DFT results

Formula & Symmetry & System & experiment & Functional & Remark & Result \\
\hline
α-germanium nitride & - & +0.5% biaxial strain in the (0001) plane & - & HSE06@PBE & - & theoretical Eg^dir 3.908 eV \\
CoPt2Ni2Si4 & P3m1 & - & - & RPBE & - & formation energy from the elements -0.3 eV atom⁻¹ \\
Pt4S2Se3Te3 & P3m1 & - & - & r2SCAN+D3(BJ) & - & formation energy from the elements -0.4 eV atom⁻¹ \\
HfTi3N4 & Cmmm & +1% biaxial strain in the (001) plane & - & revTPSS & - & theoretical VBM–CBM gap 0.0 eV \\
CuAlTi2O6 & R3 & -2.25% biaxial strain in the (0001) plane & - & r2SCAN+D3(BJ)-ATM & doubtful & average electron effective mass 2.93 mₑ \\
AuSbBiCl & P3m1 & - & - & PBE+D3(BJ) & - & formation energy from the elements 0.0 eV atom⁻¹ \\
Ta3Mo3Ga2C4 & P3m1 & - & - & PET-OMat-S (machine-learned potential) & - & c44 146.3 GPa \\
BaLiTeF & P4/nmm & - & - & PBE0 & - & theoretical Eg^dir 4.108 eV \\
GaBP2 & P-3m1 & on the lattice of AlBP2 & - & r²SCAN & - & theoretical VBM–CBM gap 0.0 eV \\
YBiO4 & I41/amd & - & - & MACE-MPA-0 (machine-learned potential) & - & polycrystalline shear modulus in the Voigt-Reuss-Hill approximation 29.64 GPa; modulus of elasticity (Hill average) 80.76 GPa; c11 136.4 GPa; c12 52.94 GPa; c13 79.24 GPa; c33 227.6 GPa \\
VOF3 & Pnc2 & -1.5% biaxial strain in the (100) plane & unstrained VOF3 (phase not stated): density = 2.459 g/cm³ (293 K, pycnometry) & PBE+D3(BJ) & - & a-axis length 4.891 Å; cell length b 4.851 Å; unit cell dimension c 11.32 Å; mass density 3.065 g cm⁻³; ⟨dNN⟩ 1.777 Å; minimum distance from F to its nearest neighbors 1.720 Å \\
Ti4Ni4GeSi3 & Pm & at 12 GPa & - & PBE & - & theoretical VBM–CBM gap 0.0 eV \\
W4GaAlC2 & P-6m2 & +1% uniaxial strain along [0001] & - & PBEsol & - & a-axis length 2.990 Å; unit cell dimension c 13.54 Å; mass density 13.56 g cm⁻³; ⟨dNN⟩ 2.279 Å; minimum distance from W to its nearest neighbors 2.116 Å; first-shell W bond distance (max.) 2.117 Å \\
RuPtIr4Si6 & I-42m & - & - & PET-OMat-S (machine-learned potential) & doubtful: it relaxed to a cell whose proportions differ from the given one's by over 8% & lowest zone-center optical phonon frequency (negative if imaginary) -33.38 cm^-1 \\
BaCaMg4P4 & P2/m & +3% biaxial strain in the (100) plane, other dimensions held & - & r²SCAN & - & hole effective mass mh* harmonically averaged over directions 0.395 mₑ; ΔE vs. the undeformed cell 17.86 meV/atom; direction-averaged in-plane stress σip (positive for tension) 3.871 GPa \\
HfNb2TiC4 & C2/m & - & - & MACE-MPA-0 (machine-learned potential) & - & formation energy from the elements -0.8 eV atom⁻¹ \\
tetragonal zirconia & - & +3.38% shear strain between [110] and [001] & unstrained ZrO2 (tetragonal, P42/nmc): band gap = 5.8 eV & GW (G₀W₀@LDA) & - & theoretical VBM–CBM gap 5.8 eV \\
HfSiCSn & P3m1 & - & - & PBE & - & average volume per atom 19 A^3/atom \\
arsenic pentafluoride & I4/m & -0.8% biaxial strain in the (001) plane & - & r2SCAN+D4 & - & ΔE vs. the undeformed cell 0.137 meV/atom; direction-averaged in-plane stress σip (positive for tension) -0.209 GPa \\
actinium iodide & P6_3/m & - & - & r²SCAN & - & theoretical VBM–CBM gap 3.3 eV \\
CsLiNb2O6 & P4/mmm & - & - & PBE & doubtful & hole effective mass mh* harmonically averaged over directions 0.991 mₑ \\
TiMoN2 & C2/m & +0.8% biaxial strain in the (100) plane & - & PBEsol & - & average volume per atom 10 A^3/atom \\
Cd5Zn2SSe6 & R3m & +3% biaxial strain in the (10-10) plane & - & Stillinger-Weber (force field) & - & average volume per atom 27 A^3/atom \\
La2ScAlO6 & P4/mmm & - & - & AM05 & - & average electron effective mass 0.54 mₑ \\
Ga3PAs2 & P6_3mc & - & - & PBEsol & - & formation energy from the elements -0.3 eV atom⁻¹ \\
MoWO6 & Amm2 & -0.8% biaxial strain in the (001) plane & - & PBE & - & average volume per atom 14 A^3/atom \\
RbAu3S2 & C2/m & - & - & r²SCAN & - & average electron effective mass 0.37 mₑ \\
CaSn3Se2S2 & P4/mmm & - & - & LDA & - & average volume per atom 24 A^3/atom \\
SrSnPb2 & P4/mmm & - & - & r2SCAN+D3(BJ) & doubtful & mean density of states in a window of roughly ±0.2 eV centred on EF 0.391 states/eV per atom; Fermi velocity averaged over the Fermi surface 4.931 10⁵ m/s \\
α-dicobalt silicide & - & - & - & r²SCAN & - & mean density of states in a window of roughly ±0.4 eV centred on EF 0.663 states/eV per atom; spin polarisation of the electronic states near the Fermi level -30.26 %; maximum atom-resolved spin moment 1.040 μ_B \\
CdSnSe2 & P-6m2 & on the lattice of CdSnS2 & - & LDA & - & mean density of states in a window of roughly ±0.2 eV centred on EF 0.326 states/eV per atom \\
PbTe & - & sheet & - & PBEsol & - & average in-plane Young's modulus of the sheet 47.72 N/m \\